{"formula": "glassy InGaZnO4", "case": "O atom (bonded to 2 In and 1 Ga at 1.90 to 2.09 Å), defect-free, quenched sample 4", "xc": "HSE06 on r²SCAN geometries", "remark": "such values missed their lab check; a learned potential made the glass", "C_Q(¹⁷O) [MHz]": 3.73}
{"formula": "SiH3SiH* on Si-terminated CoSi2(111)", "xc": "rev-vdW-DF2", "adsorbate net charge from Bader charge analysis [e]": 0.15, "ΔΦ upon adsorption (1 adsorbate per 1.12 nm²) [eV]": -0.24, "highest unscaled harmonic adsorbate frequency ω_max [1/cm]": 2161}
{"formula": "the aqueous cleavage of the Ge-O bond of GeCl2(OH)-OGeH3 (a cluster model of GeO2) by HCl", "case": "3 further explicit waters, etchant at 1 mol/L, its parts already together, associative path", "xc": "ωB97M-V/SMD//B3LYP-D4", "remark": "this method missed its lab check", "free energy of the pre-reaction complex with respect to the isolated reactants at 25 °C [kJ/mol]": 12.5, "ΔG_TS1 relative to the sum of the isolated reactants (Ge–Cl bond making, T = 25 °C) [kJ/mol]": 29.8, "Gibbs free energy of the first intermediate (adduct) relative to the separated reactants at 25 °C [kJ/mol]": 27.0, "G(INT2, adduct) − G(separated reactants) at 25 °C [kJ/mol]": 25.1, "G(TS3, Ge-O breaking) − ΣG(isolated reactants) at 25 °C [kJ/mol]": 38.2, "ΔG of the product complex vs. separated reactants (25 °C) [kJ/mol]": 25.6}
{"formula": "glassy Ga2O3", "case": "O atom (bonded to 3 Ga at 1.83 to 2.19 Å) (the higher in coupling of 2 such), defect-free, quenched sample 3", "xc": "HSE06 on r²SCAN geometries", "remark": "such values missed their lab check; a learned potential made the glass", "C_Q(¹⁷O) [MHz]": 5.10}
{"formula": "an isolated pair of neutral Al and Co atoms", "case": "lowest electronic state found, classical scattering by the repulsive part of the potential, by centre-of-mass energy", "xc": "scalar-relativistic LDA", "remark": "not checked against measurements", "momentum transfer cross-section σmt at a collision energy of 100 eV [Å²]": 2.76, "momentum transfer cross-section σmt at a collision energy of 300 eV [Å²]": 1.68, "momentum transfer cross-section σmt at a collision energy of 1000 eV [Å²]": 0.806, "momentum transfer cross-section σmt at a collision energy of 3000 eV [Å²]": 0.370}
{"formula": "gaseous BF3(NCMe)⁻", "case": "doublet, anion of: (acetonitrile)trifluoroboron", "xc": "ωB97X-D3(BJ)", "Hirshfeld atomic charge of B [e]": 0.20, "q_Hirshfeld per F atom [e]": -0.28, "Hirshfeld charge on the acetonitrile ligand [e]": -0.38, "Hirshfeld ρs(B)": 0.05, "Hirshfeld atomic spin population of each F": 0.00, "Hirshfeld spin population on the acetonitrile ligand": 0.94}
{"formula": "5-coordinate surface site on α-AlF3(01-12)", "case": "reaction Al(acac)2* + F* → Al vacancy + AlF(acac)2(g) at a top Al atom (originally bonded to 5 F), 1.92 nm² cell", "xc": "rev-vdW-DF2//r²SCAN+rVV10", "remark": "not checked against measurements; a state may be metastable", "desorption energy of the volatile etch product [eV]": 4.44}
{"formula": "SiH3SiH2* on Si-terminated NbSi2(10-12)", "xc": "rev-vdW-DF2", "remark": "some starts fell apart, so it may be short-lived", "adsorbate net charge from Bader charge analysis [e]": -0.72, "ΔΦ upon adsorption (1 adsorbate per 1.53 nm²) [eV]": -0.29, "highest unscaled harmonic adsorbate frequency ω_max [1/cm]": 2151}